Simulation summary

AlLa₃MgS₇ [P6₃, no. 173] by DFT (r2SCAN) => E_form -2.16 eV atom⁻¹
In6IrO12 [R-3] by DFT (r2SCAN) => K_0 170 GPa
Mg₂Mn₂Nb₂O₉ [P-3c1, no. 165] by DFT (r2SCAN) => G-modulus 66 GPa, Young's modulus E 173 GPa
Br₂CdO₂Pb₂ [C2/m, no. 12] by hybrid DFT (HSE06) => calculated VBM–CBM gap 3.09 eV